gas-phase complex formed between ReCl₅ and (CH₃)₂NNH₂ before protolysis releases HCl and leaves Re(CH₃N(CH₃)NH)Cl₄, triplet / ωB97X-D3(BJ) / Re-Cl distance (bond that the reaction breaks) 2.33 Å / Re-Cl Mayer bond order (bond that the reaction breaks) 0.95 / H-N distance (bond that the reaction breaks) 1.02 Å / H-N Mayer bond order (bond that the reaction breaks) 0.91 / Re-N distance (bond that the reaction forms) 2.11 Å / Re-N Mayer bond order (bond that the reaction forms) 1.15
activated complex through which ReCl₅ and SiH(CH₃)₃ exchange ligands in the gas phase to form ReHCl₄ and SiCl(CH₃)₃, triplet path / ωB97X-D3(BJ) / Re-Cl distance (breaking bond) 2.39 Å / Re-Cl Mayer bond order (breaking bond) 0.71 / Si-H distance (breaking bond) 1.79 Å / Si-H Mayer bond order (breaking bond) 0.25 / Re-H distance (forming bond) 1.69 Å / Re-H Mayer bond order (forming bond) 0.60